First-principles data

compound & system & functional & remark & result \\
\hline
amorphous InGaZnO$_{4}$ & O atom (of those within 4 Å) whose 1s level changes most at an O vacancy (charge 0) & r²SCAN with half a core hole & such values missed their lab check; a learned potential made the glass; some sites may ionize in a larger cell; some sites include a lasting rearrangement of the glass & average centre of mass of the K-edge X-ray absorption spectra of the 3 oxygen atoms bound to 2 Ga and 1 Zn, taken between 528 and 548 eV with 1 eV broadening on an energy axis calibrated to the measured ZnO peak 539.16 eV; average centre of mass of the K-edge X-ray absorption spectra of the 6 oxygen atoms bound to 1 Ga and 2 Zn, taken between 528 and 548 eV with 1 eV broadening on an energy axis calibrated to the measured ZnO peak 538.88 eV; average centre of mass of the K-edge X-ray absorption spectra of the 6 oxygen atoms bound to 2 In and 1 Ga, taken between 528 and 548 eV with 1 eV broadening on an energy axis calibrated to the measured ZnO peak 538.70 eV; O K-edge NEXAFS centroid position (528 to 548 eV, broadened by 1 eV, energy axis calibrated on the experimental ZnO peak, mean of the 8 absorbing sites with a first coordination shell of 2 In, 1 Ga and 1 Zn) 538.66 eV; average centre of mass of the K-edge X-ray absorption spectra of the 3 oxygen atoms bound to 2 In and 2 Zn, taken between 528 and 548 eV with 1 eV broadening on an energy axis calibrated to the measured ZnO peak 538.75 eV; average centre of mass of the K-edge X-ray absorption spectra of the 3 oxygen atoms bound to 3 In and 1 Ga, taken between 528 and 548 eV with 1 eV broadening on an energy axis calibrated to the measured ZnO peak 538.49 eV \\
amorphous SiO$_{2}$ with an OH coverage of 4.1 nm⁻² & etch step (*O)2SiF2 + HF(g) + H2O(g) → (*O)SiF3 + *OH + H2O(g) (HF breaking the Si-O back bond, with H2O as the proton's relay; once the site has reacted with 1 HF), at a site where one Si atom starts bonded to F at 1.57, F at 1.58, O at 1.59, O at 1.61 Å, 1.45 nm² cell & ωB97M-V//r²SCAN+rVV10 & not checked against measurements; one patch of a glass that a learned potential made; one site of one small amorphous model; the surface is metastable, as it has a lower form & combined adsorption energy of the two reactant molecules before reaction (negative = exothermic) -1.31 eV; E$_{rxn}$, isolated reactants to isolated products -0.60 eV; reaction energy from the separated reactants to the adsorbed products, before desorption -1.10 eV; energy change on desorption of the gaseous product 0.50 eV \\